Compound & Case & Method & Remark & sum of the lowest formation energy and the long-range migration barrier, charge +1 [eV] \\
\hline
interstitial H in amorphous InGaZnO4 of low density (5.53 g/cm³) & 168-atom sample no. 5, Fermi level at the conduction band minimum, against ½H2 & HSE06 & a learned potential made the glass; the activation energy is too high, to judge by measurements & 0.20 \\